Calculated properties

At the r2SCAN+rVV10 level, the (112) surface of InAlSb2 (P-4m2) shows an ionisation energy of 4.96 eV.
According to r2SCAN+rVV10, the (111) surface of ZrSnO4 (P2/c) has an ionisation energy of 7.22 eV.
At the r2SCAN level, the Ta4Ra5O15 (0001) surface (P-3m1) shows an ionisation energy of 4.81 eV.
According to r2SCAN+rVV10, the (100) surface of Zn5Al2S8 (I-4m2) has an ionisation energy of 6.28 eV.
At the r2SCAN+rVV10 level, the GaSi2O6 (0 0 1) surface (P-1) shows an ionisation energy of 7.26 eV.
At the r2SCAN+rVV10 level, the (20-1) surface of Sr2Bi2O2Se3 (C2/m) shows an ionisation energy of 5.18 eV.
According to r2SCAN, the (010) surface of Li2CdGeO4 (Pmn21) has an ionisation energy of 6.43 eV.
At the r2SCAN+rVV10 level, the (110) surface of Tl2MgSnTe4 (I-42m) shows an ionisation energy of 4.65 eV.
According to r2SCAN, the Ge2SiS6 (0 1 1) surface (Ibam) has an ionisation energy of 6.59 eV.
At the r2SCAN+U level, the 2H-AlCuO2 (10-10) surface (P63/mmc) shows an ionisation energy of 5.34 eV.
At the r2SCAN level, the ZrFeF6 (01-12) surface (R-3) shows an ionisation energy of 4.92 eV.
At the r2SCAN level, the (10-14) surface of SrMg(CO3)2 (R-3) shows an ionisation energy of 6.32 eV.
At the r2SCAN level, the Mo2Ba3O7 (0 0 1) surface (I4/mmm) shows an ionisation energy of 1.02 eV.
At the r2SCAN level, the GaBe2CuS4 (1 0 2) surface (I-42m) shows an ionisation energy of 5.31 eV.
According to r2SCAN+rVV10, the Ag3K2CsAs2 (0001) surface (R-3m) has an ionisation energy of 2.36 eV.
At the r2SCAN+rVV10 level, the Hg2MgSe3 (0 1 0) surface (Imm2) shows an ionisation energy of 6.04 eV.
According to r2SCAN+U, the VNiLiO4 (0 0 1) surface (Imma) has an ionisation energy of 7.23 eV.
At the r2SCAN level, the Sc2Si2O7 (0 1 0) surface (P21/c) shows an ionisation energy of 7.61 eV.
According to r2SCAN+rVV10, the BiGeTe3 (0001) surface (P-31m) has an ionisation energy of 5.25 eV.
At the r2SCAN level, the (100) surface of Ca2SiSe4 (Pnma) shows an ionisation energy of 5.75 eV.
According to r2SCAN+rVV10, the (100) surface of Bi2SeS2 (Pnma) has an ionisation energy of 5.62 eV.
According to r2SCAN+rVV10, the InLu3S6 (1 1 0) surface (Cmc21) has an ionisation energy of 6.13 eV.
At the r2SCAN+rVV10 level, the K2C2O4 (1 1 1) surface (Pbam) shows an ionisation energy of 5.14 eV.
According to r2SCAN+rVV10, the (10-2) surface of LuTa3O9 (P21/m) has an ionisation energy of 7.22 eV.
At the r2SCAN+rVV10 level, the As2Se3 (1 0 0) surface (Pnma) shows an ionisation energy of 5.29 eV.
According to r2SCAN, the sulvanite-type VCu3Te4 (1 0 0) surface (P-43m) has an ionisation energy of 4.40 eV.
At the r2SCAN level, the (102) surface of AgBe2GaSe4 (I-42m) shows an ionisation energy of 5.67 eV.
According to r2SCAN, the CoSmSrO4 (1 1 0) surface (I4mm) (no spin) (remark: 4f levels left out) has an ionisation energy of 4.76 eV.
According to r2SCAN+rVV10, the Al2SiSe (1 1 0) surface (I-42d) has an ionisation energy of 5.31 eV.
At the r2SCAN+rVV10 level, the SnSeS (1 0 0) surface (P21/c) shows an ionisation energy of 6.34 eV.
According to r2SCAN, the Sr3Ge2B6O16 (0 1 1) surface (P-1) has an ionisation energy of 6.52 eV.
At the r2SCAN level, the Fe2TeO6 (1 1 0) surface (P42/mnm) shows an ionisation energy of 7.09 eV.